First-principles data

[r²SCAN] Zr₆SnSb₂ in P6̄2m: product of resistivity and electron mean free path along the least favourable axis = 60.0 ×10⁻¹⁶ Ω m²
[r²SCAN] La₅Pt₂Sb in I4/mcm: product of resistivity and electron mean free path along the least favourable axis = 44.6 ×10⁻¹⁶ Ω m², transport spin polarization Pt = 9 %
[r²SCAN] La₆Ga₂Ge in Immm: product of resistivity and electron mean free path along the least favourable axis = 46.0 ×10⁻¹⁶ Ω m², transport spin polarization Pt = 10 %
[r²SCAN] CaAuIn₄ in Cmcm: product of resistivity and electron mean free path along the least favourable axis = 25.2 ×10⁻¹⁶ Ω m²
[r²SCAN] MnNi₅Si in P4/mmm: product of resistivity and electron mean free path along the least favourable axis = 10.1 ×10⁻¹⁶ Ω m², transport spin polarization Pt = 46 %
[r²SCAN] Ca₂Pt₃AuGa₄ in P4̄m2: product of resistivity and electron mean free path along the least favourable axis = 25.0 ×10⁻¹⁶ Ω m²
[r²SCAN] Sc8CoCu2 in C2/m: product of resistivity and electron mean free path along the least favourable axis = 58.5 ×10⁻¹⁶ Ω m², transport spin polarization Pt = 50 %
[r²SCAN] DyMoC₂ in Pnma: product of resistivity and electron mean free path along the least favourable axis = 26.8 ×10⁻¹⁶ Ω m²
[r²SCAN] Hf4ZrN4 in I4/m: product of resistivity and electron mean free path along the least favourable axis = 15.5 ×10⁻¹⁶ Ω m²
[r²SCAN] TiCrC2 in P63/mmc: product of resistivity and electron mean free path along the least favourable axis = 200 ×10⁻¹⁶ Ω m²
[r²SCAN] TaNbMo in Fmm2: product of resistivity and electron mean free path along the least favourable axis = 7.25 ×10⁻¹⁶ Ω m²
[r²SCAN] Fe₂CoAuN in P4/mmm: product of resistivity and electron mean free path along the least favourable axis = 13.9 ×10⁻¹⁶ Ω m², transport spin polarization Pt = 5 %
[r²SCAN] Ca2CuGe in P21/m: product of resistivity and electron mean free path along the least favourable axis = 61.9 ×10⁻¹⁶ Ω m², transport spin polarization Pt = -14 %
[r²SCAN] Ca₂Rh₅ZnSi₂ in P4/mbm: product of resistivity and electron mean free path along the least favourable axis = 33.1 ×10⁻¹⁶ Ω m²
[r²SCAN] LaAu₂Al₃ in P6/mmm: product of resistivity and electron mean free path along the least favourable axis = 18.2 ×10⁻¹⁶ Ω m²
[r²SCAN] Sr₂LaAg₆ in P6/mmm: product of resistivity and electron mean free path along the least favourable axis = 24.8 ×10⁻¹⁶ Ω m²
[r²SCAN] Ti₅VRu₄ in P4/mmm: product of resistivity and electron mean free path along the least favourable axis = 29.9 ×10⁻¹⁶ Ω m²
[r²SCAN] Am₂ON in R3̄m: product of resistivity and electron mean free path along the least favourable axis = 30.5 ×10⁻¹⁶ Ω m², transport spin polarization Pt = 98 %
[r²SCAN] TiCoAl₂ in Cmcm: product of resistivity and electron mean free path along the least favourable axis = 20.8 ×10⁻¹⁶ Ω m²
[r2SCAN+rVV10] Bi₃AmS₆ in P2₁/m: product of resistivity and electron mean free path along the least favourable axis = 688 ×10⁻¹⁶ Ω m², transport spin polarization Pt = 100 %
[r²SCAN] UPTe in I4/mmm: product of resistivity and electron mean free path along the least favourable axis = 209 ×10⁻¹⁶ Ω m²
[r²SCAN] Pd₅Si in C2/m: product of resistivity and electron mean free path along the least favourable axis = 15.3 ×10⁻¹⁶ Ω m²
[r²SCAN] Sr₂Pd₄PtSn₃ in P4̄m2: product of resistivity and electron mean free path along the least favourable axis = 23.2 ×10⁻¹⁶ Ω m²
[r²SCAN] La₂Pd₉In in Cmmm: product of resistivity and electron mean free path along the least favourable axis = 25.3 ×10⁻¹⁶ Ω m²